Simulation summary

Formula & Case & Functional & Remark & Result \\
\hline
amorphous multicomponent oxide with In, Ga and Zn cations in a mole ratio of 10:1:1 & O atom (bonded to 3 In at 2.04 to 2.12 Å), undefected host, quenched structure no. 5 & r²SCAN & such values missed their lab check; a learned potential made the glass; the sign means little, as η is near 1 & C_Q(¹⁷O) 3.35 MHz; asymmetry ηQ of the quadrupole coupling tensor 0.93 \\
amorphous multicomponent oxide with In, Ga and Zn cations in a mole ratio of 3:2:1 & O atom (bonded to 4 In; 3.20 Å from the defect) at an O vacancy (charge +2; the missing O was bonded to 4 In; nearest metals In at 2.3 Å, In at 2.5 Å, In at 2.6 Å, In at 2.9 Å and In at 3.2 Å) & r²SCAN & such values missed their lab check; a learned potential made the glass & C_Q(¹⁷O) -2.71 MHz; asymmetry ηQ of the quadrupole coupling tensor 0.83 \\
non-crystalline In-Ga oxide of metal composition In:Ga = 1:1 & O atom (bonded to 2 In and 2 Ga; 3.36 Å from the defect) at an O vacancy (charge 0; the missing O was bonded to 3 In and 1 Ga; nearest metals In at 1.7 Å, In at 2.0 Å, In at 2.4 Å, Ga at 2.4 Å and Ga at 3.4 Å) & HSE06 on r²SCAN geometries & such values missed their lab check; a learned potential made the glass & C_Q(¹⁷O) -2.12 MHz \\
amorphous multicomponent oxide with In, Ga and Zn cations in a mole ratio of 2:1:2 & O atom (bonded to 3 In and 1 Ga at 1.89 to 2.35 Å), undefected host, quenched structure no. 5 & r²SCAN & such values missed their lab check; a learned potential made the glass & C_Q(¹⁷O) 2.96 MHz; asymmetry ηQ of the quadrupole coupling tensor 0.52 \\
amorphous In-Ga-Zn oxide (In:Ga:Zn = 2:1:3) & O atom (bonded to 1 In and 3 Zn; 3.29 Å from the defect) at an O vacancy holding one H (charge +1; as H on metal; the missing O was bonded to 1 In, 1 Ga and 2 Zn; nearest metals Zn at 1.8 Å, Zn at 1.9 Å, In at 2.2 Å, Ga at 2.3 Å and Zn at 3.4 Å) & r²SCAN & such values missed their lab check; a learned potential made the glass & C_Q(¹⁷O) -3.20 MHz; asymmetry ηQ of the quadrupole coupling tensor 0.27 \\
amorphous-phase Ga2O3 & O atom (bonded to 3 Ga; 2.72 Å from the defect) at an O vacancy with one H 2.3 Å away (charge -1; as H on metal; the missing O was bonded to 3 Ga; the metals nearest to the vacant site are Ga at 1.0 Å, Ga at 1.7 Å, Ga at 3.0 Å, Ga at 3.5 Å and Ga at 3.6 Å) & LAK on r²SCAN geometries & such values missed their lab check; a learned potential made the glass; metals trap two of the electrons; includes a lasting rearrangement of the glass & C_Q(¹⁷O) 5.49 MHz \\
amorphous In-Zn oxide (In:Zn = 1:5) & O atom (bonded to 1 In and 2 Zn; 2.89 Å from the defect) at interstitial H (charge -1; as H on metal; nearest metals Zn at 1.7 Å, Zn at 1.8 Å, Zn at 2.2 Å, Zn at 2.7 Å and Zn at 2.7 Å) & HSE06 on r²SCAN geometries & such values missed their lab check; a learned potential made the glass; usually not the lowest form at this charge & C_Q(¹⁷O) 4.85 MHz \\
amorphous InGaZnO4 (cooled at 3 K/ps) & O atom (bonded to 2 In and 1 Ga; 3.26 Å from the defect) at interstitial H (charge -1; as H on metal; nearest metals In at 1.8 Å, Zn at 2.5 Å, Ga at 2.9 Å, In at 3.1 Å and Ga at 3.1 Å) & LAK on r²SCAN geometries & such values missed their lab check; a learned potential made the glass; usually not the lowest form at this charge; includes a lasting rearrangement of the glass & C_Q(¹⁷O) 4.67 MHz \\